| crystal | space group | case | functional | net spin moment of the cell [μB] | largest spin moment on one atom [μB] |
|---|---|---|---|---|---|
| B4Ba5F2O10 | C2/c | Ge dopant on a B site (site 2 of 2), 1 of 8 replaced | PBEsol | 1 | 0.146 |